Simulation summary

Within GW (G0W0 from r²SCAN), a neutral phosphorus vacancy (site 1 of 2) in Al5P3As2 (space group C2) (30-atom supercell) is found to have a calculated widest gap near the Fermi level of 0.894 eV and a calculated gap between filled and empty levels of 0.648 eV.

Pd substituting for Be in BeTe (space group F-43m) (1 in 27) was studied in PBEsol (remark: doubtful: the moment doesn't fit the electron count, so bands are partly filled on this k-mesh), where its calculated widest gap near the Fermi level equals 1.271 eV and its calculated gap between filled and empty levels equals 0.000 eV. In the lab, undoped BeTe (zinc blende, F-43m) shows a band gap of 2.8 eV (300 K, indirect, optical reflection).

Within LDA, Nb2ScYO8 (space group C2) is found to have a calculated widest gap near the Fermi level of 3.292 eV and a calculated gap between filled and empty levels of 3.292 eV.

Within DD-PBE0, gallium substituting for carbon in SiC2N4 (space group Pn-3m) (sublattice concentration 1/16) is found to have a calculated widest gap near the Fermi level of 3.736 eV, a calculated gap between filled and empty levels of 2.877 eV, a net spin moment of the cell of 1 μB and a largest spin moment on one atom of 0.372 μB.

Cl substituting for O (site 1 of 3) in HfAsO4F (space group C2/m) (1 in 16) was studied in M06-SX, where its calculated widest gap near the Fermi level equals 2.520 eV, its calculated gap between filled and empty levels equals 2.280 eV, its net spin moment of the cell equals 1 μB and its largest spin moment on one atom equals 0.269 μB.

Within DD-r²SCANH, In4Te2SeS (space group R3m) is found to have a calculated widest gap near the Fermi level of 1.133 eV and a calculated gap between filled and empty levels of 1.133 eV.

Within r²SCAN0, Bi substituting for S (site 2 of 3) in La3CuSiS7 (space group P63) (1 in 14) (remark: doubtful) is found to have a calculated widest gap near the Fermi level of 1.218 eV.

Silicon substituting for aluminum (site 2 of 5) in Al5Ga3P5As3 (space group Cm) (Si doping level: 20%) was studied in PBEsol (remark: doubtful), where its calculated widest gap near the Fermi level equals 0.521 eV.